First-principles data

Crystal; Case; Method; Remark; Electric quadrupole coupling constant C_Q of the O-17 nucleus [MHz]
amorphous InGaZnO4 with a low mass density of 5.53 g cm⁻³; "O atom (bonded to 2 In and 1 Ga; 3.53 Å from the defect) at an O vacancy holding one H (charge -1; as H on metal; the missing O was bonded to 3 In and 1 Zn; nearest metals Zn at 2.1 Å, In at 2.3 Å, In at 2.5 Å, In at 2.5 Å and In at 2.8 Å)"; HSE06 on r2SCAN geometries; "such values missed their lab check; a learned potential made the glass; it may ionize in a larger cell; metals trap two of the electrons, and in HSE06 such forms are almost never as stable as charge +1"; 4.83